Compound; System; Functional; Result
third transition state in the aqueous cleavage of the Si-O bond of SiF3-OSiH3 (a cluster model of SiO2) by acid hydrolysis with H3O⁺; "4 further explicit waters, etchant at 1 mol/L, associative path; at this point: Si-O breaks"; ωB97M-V/SMD//B3LYP-D4; "WBI of the Si–O bond to the leaving group 0.09; partial charge on the central Si from IAO population analysis 2.10 e; net atomic charge of the leaving O from IAO population analysis -0.89 e"
transition state 2 of the Si(OSiH3)F2-OSiH3 + HF2⁻ reaction in aqueous solution (Si–O scission, cluster model of SiO2); "4 further explicit waters, etchant at 1 mol/L, associative path; at this point: Si-F forms and H transfer"; ωB97M-V/SMD//B3LYP-D4; "WBI of the Si–O bond to the leaving group 0.59; partial charge on the central Si from IAO population analysis 1.97 e; net atomic charge of the leaving O from IAO population analysis -1.00 e; Wiberg bond index of the forming Si–F bond 0.10"
the first intermediate in the aqueous cleavage of the Si-O bond of SiF3-OSi(OH)3 (a cluster model of SiO2) by water; "1 further explicit water, in pure water, associative path; at this point: adduct"; ωB97M-V/SMD//B3LYP-D4; "WBI of the Si–O bond to the leaving group 0.69; partial charge on the central Si from IAO population analysis 2.06 e; net atomic charge of the leaving O from IAO population analysis -1.03 e"
the second intermediate in the aqueous cleavage of the Si-O bond of Si(OH)2-O in the ring Si(OH)2O(SiH2O)3 (a cluster model of SiO2) by HF; "3 further explicit waters, etchant at 1 mol/L, associative path; at this point: adduct"; ωB97M-V/SMD//B3LYP-D4; "WBI of the Si–O bond to the leaving group 0.64; net atomic charge of the leaving O from IAO population analysis -1.00 e; Wiberg index of the Si–F bond just formed 0.45"